Calculated properties

Compound	Symmetry	Case	Theory	IP [eV]
rhombohedral Ti₇Ca₂O₁₆	R-3, rhombohedral	(02-21)-oriented surface, terminated by O over 3 O and Ti, from the bulk band edges	HSE06 hybrid DFT	7.7
MnFe3O5	Cmcm	(001) surface, ending in O over Fe, from the bulk band edges	HSE06 hybrid DFT	5.5
tetragonal AgNaF₄	I4/mcm, tetragonal	(001)-oriented surface, terminated by half a layer of Na over 2 F, from the bulk band edges	HSE06 hybrid DFT	7.9
triclinic AlInCu₂SeS₃	P1, triclinic	(100)-oriented surface, terminated by Cu over S and Cu, from the bulk band edges	r2SCAN meta-GGA	5.3
monoclinic ZnSr₂AsN	P2₁/m, monoclinic	(100)-oriented surface, terminated by SrN over Sr, from the bulk band edges	HSE06 hybrid DFT	2.5
PdP2	C2/c	(001) surface, ending in half a plane of Pd over P, from the bulk band edges	r2SCAN meta-GGA	5.2
orthorhombic Sn₂Pt₂VSc	Pmn2₁, orthorhombic	(011)-oriented surface, terminated by Pt₀.₅Sn (out of ScPtSn) over VPtSn, from the bulk band edges	r2SCAN meta-GGA	4.5
borcarite (Ca₄Mg[B₄O₆(OH)₆](CO₃)₂)	-	(110)-oriented surface, terminated by O over H, from the bulk band edges	HSE06 hybrid DFT	7.0
MgMnSe2	P-4m2	(112) surface, ending in MgMnSe2 over MgMnSe2, from the bulk band edges	HSE06 hybrid DFT	6.7
ruarsite (RuAsS)	P2₁/c, monoclinic	(010)-oriented surface, terminated by AsS over 2 Ru, from the bulk band edges	HSE06 hybrid DFT	5.8
CuGaSnS4	I-4	(100) surface, ending in half a plane of S over half a plane of S and CuGaSn, from the bulk band edges	HSE06 hybrid DFT	6.7
triclinic Ni₂P₂Se₃S₃	P1, triclinic	(112)-oriented surface, terminated by S (out of PS) over Se, Ni, P (out of PS) and Se, from the bulk band edges	r2SCAN+rVV10	5.9
triclinic AlGa₇O₁₂	P-1, triclinic	(010)-oriented surface, terminated by O over Ga, O and Ga, from the bulk band edges	r2SCAN meta-GGA	7.8
orthorhombic Ga₂InN₃	Cmc2₁, orthorhombic	(100)-oriented surface, terminated by N over Ga, from the bulk band edges	r2SCAN meta-GGA	6.2
rhombohedral Sr₆BiAlB₆O₁₈	R-3, rhombohedral	(3-2-12)-oriented surface, terminated by half a layer of O over O, half a layer of O and O, from the bulk band edges	r2SCAN meta-GGA	5.9
Sr3CoRuO6	C2/c	(001) surface, ending in Sr over O, from the bulk band edges	r2SCAN+U	2.8